Simulation summary

γ-InSe:Zn (R3m) with 6.25% of In replaced by Zn (1.1 × 10^21 cm^-3), bulk, neutral dopants in a periodic supercell, site with 3 Se and 1 In neighbors below the layer midplane (along z), pristine r2SCAN+rVV10 lattice constants, 3m site symmetry, SOC neglected / r²SCAN on r²SCAN+rVV10 geometries (remark: not checked against measurements; another form is close in energy, and other methods may prefer it) / Zn character of the CBM 1.1 % / Ec(minority spin) − Ec(majority spin) 0.005 eV